Simulation summary

PBEsol with a finer k-mesh on r2SCAN+rVV10 geometries predicts that a shorted capacitor of polar (Pca21) Hf0.5Zr0.5O2 (001) between C-ended TaC(111) electrodes (8 cation planes thick, ordered alloy, rock-salt TaC strained to fit the film, single domain, polarization counted from cubic fluorite) (remark: the same calculation in r2SCAN+rVV10 missed its lab check; an electrode reconstructed; an interface reacted; includes any change in the interface's bonding) has an electron barrier change ΔΦ_n upon polarization switching (away from the electrode minus toward it) of -0.18 eV.

HSE06 gives N on O's site in MgAl2O4 spinel (Fd-3m) a distance between N and its nearest neighbor O in the +4 charge state of 1.31 angstrom, an off-center distance of the N dopant, charge state +4 of 1.52 angstrom, a distance between N and its nearest neighbor O in the +3 charge state of 1.47 angstrom, an off-center distance of the N dopant, charge state +3 of 1.25 angstrom, a distance between N and its nearest neighbor O in the +2 charge state of 1.44 angstrom and an off-center distance of the N dopant, charge state +2 of 0.92 angstrom.

RPBE ΔSCF on r2SCAN+rVV10 geometries predicts that an O atom (bonded to C, and to Si of the surface; O-C 1.27 Å, O-surface Si 1.78 Å) of intact adsorbed W(CO)6 on bare NiSi(010), in the setting Pnma, whose b is the shortest axis (coverage 0.89 per nm²) (remark: its lab check passed, but had no case like this; the thin slab distorts; the surface is metastable, as it has a lower form; a bond of the surface opens) has an O 1s core-electron binding energy (CEBE) from E_F on a scale anchored to one measured line of 532.34 eV.

ωB97M-V/C-PCM//B3LYP-D4 predicts that the aqueous cleavage of the Si-O bond of Si(OCH3)2(CH2OC(O)(C(CH3)(=CH2)))-OCH3 by acid hydrolysis with H3O⁺ (associative pathway, 3 additional explicit waters, etchant concentration 1 mol/L) (remark: this method missed its lab check; probably too high, as the hydronium must stay beside the bond) has a ΔG(separated reactants → reactant complex) at 25 °C of 17.3 kJ mol⁻¹, a free energy of TS1 (Si–O formation with H transfer) relative to the isolated reactants at 25 °C of 64.9 kJ mol⁻¹, a G(first intermediate, adduct) − G(separated reactants) at 25 °C of 52.9 kJ mol⁻¹, a Gibbs free energy change from the separated reactants to the second intermediate, an adduct, at 25 °C of 52.2 kJ mol⁻¹, a G(TS2) − G(separated reactants) for Si–O bond breaking with H transfer at 25 °C of 64.8 kJ mol⁻¹ and a free energy of the product complex with respect to the isolated reactants at 25 °C of 12.2 kJ mol⁻¹.

ωB97M-V//ωB97X-D3(BJ) gives the unimolecular decomposition CH2Cl⁻ → H⁻ + CHCl in vacuum (remark: not checked against measurements; a ground state's spin is unsure) an E_diss at 0 K of 4.19 eV.

harmonic transition-state theory on optB88-vdW//rev-vdW-DF2 predicts that the reaction Ru(cyclo[CH2CHCHCHCHCH])(CO)3* → Ru(CO)3* + cyclo[CH2CHCHCHCHCH]* on Ru/Si-terminated CsCl-type RuSi(110) (remark: the same calculation in rev-vdW-DF2 missed its lab check on barriers; only an estimate, as no saddle converged) has a log10 of the forward rate constant in s⁻¹ at 200 °C of 9.1, a log10 of the forward rate constant in s⁻¹ at 300 °C of 9.9, a log10 of the forward rate constant in s⁻¹ at 400 °C of 10.4 and a log10 of the backward rate constant in site⁻¹ s⁻¹ at 300 °C and unit coverages of 3.6.

r2SCAN predicts that Al substituting for In adjacent to C substituting for O in bixbyite diindium trioxide (No. 206) (charge +4, C1 symmetry, local vibrational mode: the 5th highest of 7 found about its light atoms, mainly a stretch of O-Al) (remark: further local modes may be missing) has a kinetic energy distribution (KED) fraction for the more weakly contributing of 2 O atoms located 1.77 Å from the defect Al of 0.02 and an angular deviation from ⟨110⟩ of the motion of the aluminum atom in the defect of 20 deg.

transition-state theory on ωB97M-V//r2SCAN+rVV10 gives the etch step (*Ge)2(*GeH)SiH + HCl(g) → (*Ge)2SiHCl + *GeH2 (HCl breaking the Si-Ge dimer bond) on Si0.5Ge0.5(100)-(2×1) slab with every dimer atom bonded to a single H (initial bond lengths at one Si site: Si–H 1.49 Å, Si–Ge 2.38, 2.39, 2.44 Å, cell area 1.22 nm²) (remark: r2SCAN+rVV10 missed its lab check on barriers; one random arrangement of the alloy) a log10 of the rate in s⁻¹ at which a free site reacts over the barrier with the gas at 1 Torr, 25 °C of -20.2, a log10 of the rate in s⁻¹ at which a free site reacts over the barrier with the gas at 1 Torr, 250 °C of -10.1, a log10 of the rate in s⁻¹ at which a free site reacts over the barrier with the gas at 1 Torr, 600 °C of -4.7, a log10 of the first-order rate constant in s⁻¹ for reaction of the adsorbed reactant at 25 °C of -14.4 and a log10 of the first-order rate constant in s⁻¹ for reaction of the adsorbed reactant at 250 °C of -3.5.

r2SCAN gives polar orthorhombic (Pca21) HfO2 with Al on 6.25% of the cation sites and compensating vacancies on 1.56% of the O sites, with the dopants filling adjacent cation planes in turn, normal to the polar phase's b axis (stress-free, Hf30Al2O63 cell, uniform polarization reversal with the polar and spacer layers swapping roles) (remark: not checked against measurements; another path to the same state is lower) a ferroelectric switching barrier of 41.6 meV per formula unit.

HSE06 on r2SCAN+rVV10 geometries gives vacancy-compensated Y-doped Pca2₁ ZrO2, Y on 6.25% of cation sites and vacancies on 1.56% of O sites (Zr30Y2O63 SQS supercell, one configuration, matched to the polar phase's (111) plane at +1% biaxial strain, own lowest-energy orientation) (remark: not checked against measurements) a ΔE_HOMO relative to the polar Pca2_1 film, aligned at the anions of 0.00 eV and a CBM position referenced to the CBM of the polar Pca21 film, using anion alignment of 0.00 eV.

PBE0-D3(BJ) gives the gas-phase reaction SiF3Cl → SiF2Cl + F a r(Si-F), leaving ligand, reactant geometry of 1.566 angstrom, a total Wiberg-Mayer bond order to the leaving ligand of 0.69, a relaxed bond force constant k_relaxed for the bond that dissociates of 611 N/m, a net Bader charge on the leaving group in the reactant of -0.84 e and an electronic bond dissociation energy without fragment relaxation of 653 kJ mol⁻¹.

r2SCAN gives an O atom (neighbours Ga at 1.81 Å (which has 4 O), Zn at 2.11 Å (4 O), In at 2.24 Å (4 O), In at 2.49 Å (5 O); 2.14 Å from the defect) at an O vacancy (charge +2; the missing O was bonded to 2 In and 1 Ga; nearest metals In at 2.2 Å, Ga at 2.3 Å, In at 2.4 Å, In at 3.3 Å and Ga at 3.6 Å) in InGaZnO4 (amorphous, low density, 5.53 g/cm³) (remark: such values missed their lab check; a learned potential made the glass) a ¹⁷O QCC (C_Q) of 3.55 MHz and an asymmetry η_Q of the quadrupole coupling tensor of 0.46.